| Crystal | Symmetry | Functional | Free-carrier plasma frequency [eV] | √⟨v_F²⟩ [×10⁵ m/s] | Bulk resistivity × electron mean free path [×10⁻¹⁶ Ω m²] | Minimum plasma frequency [eV] | Maximum plasma energy ħω_p [eV] | ρλ along the most favorable axis [×10⁻¹⁶ Ω m²] |
|---|---|---|---|---|---|---|---|---|
| rhombohedral Al₇Pd₂Y₃ | R3̄m | DFT-r2SCAN | 4.23 | 5.50 | 15.9 | 3.28 | 4.63 | 13.1 |